Computed values

| crystal | case | functional | remark | adsorption energy before reaction (negative if bound) [eV] | reaction energy (from the separated reactants to the product) [eV] | reaction energy (from the separated reactants to the product, at the best site found) [eV] |
|---|---|---|---|---|---|---|
| (0001)-oriented α-quartz (SiO₂) with 9.7 × 10¹⁴ geminal surface hydroxyls per cm² | etch step (*O)2SiCl2 + HCl(g) → (*O)SiCl3 + *OH (HCl breaking the Si-O back bond), periodic slab with a lateral area of 1.44 nm² | RPBE//r2SCAN+rVV10 | not checked against measurements | 0.05 | 1.20 | 0.59 |